Simulation summary

Cd4SSe2Te (P3m1) was studied in PBE, where its cell length a equals 4.413 angstrom, its cell length c equals 14.42 angstrom, its mass per unit volume equals 5.240 g/cc and its average nearest-neighbor distance ⟨dNN⟩ equals 2.667 angstrom.